| compound | symmetry | case | theory | remark | result |
|---|---|---|---|---|---|
| 4H-SiC | - | Ti_i center, 4H polytype, charge +1, spin 3/2, about C3v symmetry, nucleus: C with 4 Si at 1.84 to 1.98 Å and 1 Ti at 2.12 Å, 2.12 Å from the atom with the most spin, mean of 3 alike | DD-PBE0 on HSE06 geometries | - | A_iso(¹³C) -2.17 MHz; b(¹³C) (where A∥ = a + 2b) -1.27 MHz; net spin within the atom's Voronoi cell 0.141 electrons |
| C | Fd-3m | As on C's site, charge 0, spin 1/2, about C3v symmetry, nucleus: C with 4 C at 1.54 to 1.56 Å, 2.93 Å from the atom with the most spin, mean of 3 alike | PBEsol on HSE06 geometries | the cell is far too small for this state | A_iso(¹³C) 24.9 MHz; b(¹³C) (where A∥ = a + 2b) 0.12 MHz; net spin within the atom's Voronoi cell 0.008 electrons |
| alpha-Al2O3 | R-3c | C on O's site, charge +1, spin 1/2, about C1 symmetry, nucleus: C with 1 O at 1.56 Å and 3 Al at 1.94 to 2.06 Å, part of the defect and with the most spin | hybrid DFT (HSE06) | this charge is never the stable one | A_iso(¹³C) 57.9 MHz; b(¹³C) (where A∥ = a + 2b) 69.9 MHz; net spin within the atom's Voronoi cell 0.680 electrons; net s-electron spin within the atom's projector augmented-wave sphere 0.021 electrons; net p-electron spin within the atom's projector augmented-wave sphere 0.374 electrons |
| Si | - | Au_Si–C_i pair, charge -2, spin 1/2, about Cs symmetry, nucleus: C with 3 Si at 1.81 to 1.86 Å, part of the defect and with the most spin | r2SCAN on HSE06 geometries | another electronic state than HSE06's; in a test radical the isotropic part was over 25% off the all-electron value | A_iso(¹³C) 25.1 MHz; b(¹³C) (where A∥ = a + 2b) 14.1 MHz |
| alpha-quartz SiO2 | P3221 | C on O's site next to C on O's site, charge +1, spin 1/2, about C1 symmetry, nucleus: C with 1 C at 1.30 Å and 2 Si at 1.82 to 1.88 Å, part of the defect, 1.3 Å from the atom with the most spin | hybrid DFT (HSE06) | this charge is never the stable one | A_iso(¹³C) -16.3 MHz; b(¹³C) (where A∥ = a + 2b) 24.6 MHz; net spin within the atom's Voronoi cell 0.220 electrons; net s-electron spin within the atom's projector augmented-wave sphere 0.001 electrons; net p-electron spin within the atom's projector augmented-wave sphere 0.103 electrons |
| zinc-blende Si0.5Ge0.5 | - | C_Si–V_Si pair, an ordered alloy, charge +1, spin 1/2, about Cs symmetry, nucleus: C with 4 Ge at 2.07 to 2.09 Å, part of the defect, 2.07 Å from the atom with the most spin | PBEsol on HSE06 geometries | sensitive to the k-mesh | A_iso(¹³C) 24.5 MHz; b(¹³C) (where A∥ = a + 2b) 4.34 MHz; net spin within the atom's Voronoi cell 0.050 electrons |